Calculated properties

* reaction hfac* + O* → CF3C(O)CC(CF3)O* + OH* on Ru(0001), hfac: hexafluoroacetylacetonate: rev-vdW-DF2 (remark: a much lower path may exist) breaking C-H bond distance at the TS 1.47 Å, d(H–O) at the transition state for the incipient bond 1.16 Å, absolute value of the transition-state imaginary frequency, frozen slab 1064 cm-1, Bader charge on the adsorbate in the transition state (net) -1.69 e, zero-point energy contribution to the forward activation barrier -0.16 eV
* AuMg₃ (P6₃/mmc, #194): r2SCAN meta-GGA lattice parameter a 4.672 Å, unit cell dimension c 8.469 Å; vs expt.: a = 4.63, c = 8.44 Å (DO_18)
* reduced-density amorphous InGaZnO₄ (ρ = 4.75 g cm⁻³), Zn atom (bonded to 4 O; 3.37 Å from the defect) at interstitial H (charge -1; as H on metal; nearest metals Ga at 1.6 Å, Zn at 2.4 Å, Ga at 3.3 Å, Zn at 3.4 Å and Zn at 3.5 Å): r2SCAN meta-GGA (remark: not checked against measurements; a learned potential made the glass; usually not the lowest form at this charge; without the cell's charged background, about 0.2 eV higher per unit of positive charge; with the core hole its sign may differ) initial-state Zn 1s core-level binding energy shift relative to the Zn average in the defect-free film 0.08 eV, initial-state contribution to the Zn 1s binding energy shift, referenced to the same atom with no defect present -0.20 eV
* interstitial H at the metastable form of the coincidence interface of tetragonal MoSi2(110) with O-terminated α-quartz SiO2(0001), one impurity atom per 1.59 nm², near-coincidence match of 9:7 surface cells, in-plane rotation 19°, misfit accommodated by straining SiO₂ 4.4% and 4%: r2SCAN meta-GGA (remark: not checked against measurements; an idealized interface, with no sites tried inside the SiO2; the partner has distorted; the clean interface may be only metastable; the host has moments that may be an artifact; the fracture surfaces are metastable; the conductor would break within itself first; the bare oxygen-rich face may have a lower form) free-surface segregation energy (interstitial, bulk MoSi₂ reference, solute on the MoSi₂ fracture face, negative = binding) -1.93 eV
* gas-phase dissociation Li(MeCp)⁺ → Li⁺ + MeCp: ωB97M-V//ωB97X-D3(BJ) (remark: not checked against measurements) E_diss at 0 K 1.65 eV
* reaction IrF₂(NH₂)(g) + e⁻ → IrF(NH₂)⁺(g) + F⁻(g) + e⁻: PBE0-D3(BJ)//ωB97X-D3(BJ) (remark: not checked against measurements) thermochemical threshold Eth(0 K) 9.54 eV
* rock-salt ZnO doped with 16.7 at.% Sr (cation basis), no applied stress, one SQS realization with cell contents Zn₄₀Sr₈O₄₈: HSE06 on r²SCAN+rVV10 geometries (remark: this method missed its lab check) theoretical bandgap (counting any defect levels) 2.91 eV
* SiH2Cl2 adsorbed on bare CoSi2(111), ending in a Si-Co-Si trilayer, coverage 0.91 per nm², reacted: split into SiH2Cl (on Co and Si) and Cl (on Co and Si), 1 Si-Cl bond opened: r²SCAN+rVV10 (remark: not checked against measurements; other products may be lower) E_ads for reactive adsorption from the gas phase (negative if exothermic) -1.48 eV
* unsaturated As bond with As, Ga and In back-bonds, one each, near the interface of Al₂O₃ on As-terminated In₀.₅Ga₀.₅As(001), 1.4 Å into the In0.5Ga0.5As from interface 2, the lower As-terminated (001) face of In0.5Ga0.5As against Al2O3, total charge 0, reaction: As-H → bare As + H on a nearby anion: RPBE + transition-state theory with a kT/h prefactor (remark: one path at one site in one model; not checked against measurements) log10 kf (kf in s⁻¹, ZPE-corrected) at 125 °C 6.7, log10 kf (kf in s⁻¹, ZPE-corrected) at 400 °C 9.5
* gas-phase ion-pair formation e⁻ + InMe2(NiPr2) → InMe(NiPr2)⁺ + CH3⁻ + e⁻: B2GP-PLYP-D3(BJ)//ωB97X-D3(BJ) (remark: not checked against measurements) thermochemical threshold Eth(0 K) 8.18 eV
* SiMe4 adsorbed on TiN(111), with a full layer of NH in the places of the next N, coverage 1.08 per nm², intact: vdW-DF2 (remark: not checked against measurements; an idealized termination) E_ads (negative for stable adsorption) -0.42 eV
* C15 Al₂Y: r²SCAN + Boltzmann transport (remark: this method missed its lab check) electron mean free path λ at 295 K, from the ρλ product and the phonon-limited resistivity 6.20 nm, current-weighted average mean free path of electrons at 295 K 7.68 nm